{"compound": "CaO", "space_group": "Fm-3m", "system": "in tension along [111], other stresses relaxed", "method": "r2SCAN", "remark": "past the first instability in r2SCAN", "d(Ca–O) of the most stretched bond at tensile strain ε = 50% [Å]": 2.900}